DFT results

formula, system, functional, remark, shortest edge of the pseudocubic cell [Å], middle edge of the pseudocubic cell [Å], longest edge of the pseudocubic cell [Å]
"Pca2₁ HfO2 with 6.25% Lu on cation sites, compensated by vacancies on 1.56% of O sites", "lattice-matched to the polar phase's (111) plane under +2% biaxial strain, own minimum-energy orientation, cation disorder from a single Hf30Lu2O63 SQS", LDA, not checked against measurements, 5.028, 5.057, 5.228